At the r2SCAN level, Sn₂IF₃ [Cmcm] shows a mean Bader basin volume (Sn) of 23.3 Å³, a mean Bader basin volume (I) of 46.5 Å³ and a mean Bader basin volume (F) of 14.7 Å³.
According to r²SCAN+rVV10 shifted to the HSE06 gap, K2HgGeTe4 [I-42m] has a refractive index at long wavelengths of 2.87, an electronic permittivity of 8.26, a refractive index at 589 nm of 3.48, a birefringence at long wavelengths of 0.403, a birefringence at 589 nm of 1.254 and an onset of direct absorption at 1 per μm of 1.35 eV.
At the HSE06 level, CsAgAl₂Cl₈ [P-3] shows a calculated least direct gap of 5.50 eV and a calculated band gap with spin-orbit coupling of 5.35 eV.
According to r2SCAN, TaW3 [Cm] has a states at Fermi level with spin-orbit coupling of 0.32 per eV per atom and a cohesive energy with spin-orbit coupling of 7.66 eV/atom.
According to HSE06, NiPt [R-3m] has a calculated band gap of 0.00 eV. In experiments on Pt0.5Ni0.5 (alloy, disordered fcc, Fm-3m), the band gap is 0 eV (a metal, no gap).
At the r2SCAN level, IrAuSn2 [P-3m1] shows an interband ε2 (0.5 eV) of 22, an interband ε2 (0.75 eV) of 19, an interband ε2 (1 eV) of 19, an interband ε2 (1.25 eV) of 20, an interband ε2 (1.5 eV) of 22 and an interband ε2 (2 eV) of 16.
According to r²SCAN+rVV10, LiBaLaCl₆ [P-31c] has a distance to the next valence band of 0.00 eV.
According to HSE06, Er₅(BO₃)₂F₉ [C2/c] (remark: 4f levels left out) has a calculated least direct gap of 8.08 eV.